{"formula": "LuGaO3", "sg": "R3c", "xc": "DFT (PBE)", "volume [Å³ per atom]": 11.7}
{"formula": "Cd8Te3Se5", "sg": "Cm", "xc": "DFT (PBEsol)", "volume [Å³ per atom]": 30.9}